DFT-PBEsol run on Y2OH4 (R-3m, rhombohedral) finished: elastic constant C13 = 45.01 GPa, elastic constant C33 = 198.6 GPa, elastic constant C44 = 55.97 GPa, Poisson's ratio (Hill average) = 0.248, longitudinal speed of sound in a polycrystal = 6.359 km/s, transverse speed of sound in a polycrystal = 3.682 km/s
optPBE-vdW run on MgScCu (I4mm) finished: elastic constant C13 = 45.87 GPa, elastic constant C33 = 83.11 GPa, elastic constant C44 = 44.74 GPa, Drude plasma energy (mean over directions) = 5.074 eV, Drude plasma energy (in the basal plane) = 5.058 eV, Drude plasma energy (along c) = 5.107 eV
DFT-PBEsol run on LiBeAs (P63/mmc, hexagonal) finished: elastic constant C13 = 13.88 GPa, elastic constant C33 = 44.32 GPa, elastic constant C44 = 21.69 GPa, Poisson's ratio (Hill average) = 0.197, longitudinal speed of sound in a polycrystal = 5.573 km/s, transverse speed of sound in a polycrystal = 3.425 km/s
DFT-PBEsol run on VTaP2 (P-3m1, trigonal) finished: elastic constant C13 = 170.0 GPa, elastic constant C33 = 392.7 GPa, elastic constant C44 = 233.2 GPa, Drude plasma energy (mean over directions) = 3.252 eV, Drude plasma energy (in the basal plane) = 3.295 eV, resistivity times mean free path, ρλ (mean over directions) = 16.09 10⁻¹⁶ Ω m²
BLYP run on K2HfH6 (P-62m, hexagonal) finished: elastic constant C13 = 9.49 GPa, elastic constant C33 = 113.3 GPa, elastic constant C44 = 15.25 GPa, Poisson's ratio (Hill average) = 0.240, longitudinal speed of sound in a polycrystal = 4.189 km/s, transverse speed of sound in a polycrystal = 2.448 km/s
DFT-PBEsol run on ScHfSbO6 (P312, trigonal) finished: elastic constant C13 = 111.5 GPa, elastic constant C33 = 190.8 GPa, elastic constant C44 = 90.49 GPa, Poisson's ratio (Hill average) = 0.288, longitudinal speed of sound in a polycrystal = 6.398 km/s, transverse speed of sound in a polycrystal = 3.489 km/s
DFT-PBEsol run on HfNbC (R3m, rhombohedral) finished: elastic constant C13 = 112.6 GPa, elastic constant C33 = 307.6 GPa, elastic constant C44 = 22.66 GPa, Poisson's ratio (Hill average) = 0.371, longitudinal speed of sound in a polycrystal = 4.896 km/s, transverse speed of sound in a polycrystal = 2.215 km/s
DFT-PBEsol run on KMg4As3 (P4/mmm) finished: elastic constant C13 = 8.42 GPa, elastic constant C33 = 40.99 GPa, elastic constant C44 = 0.40 GPa